gaseous ICl, name: iodine monochloride | ωB97X-D3(BJ) | I–Cl distance: 2.303 angstrom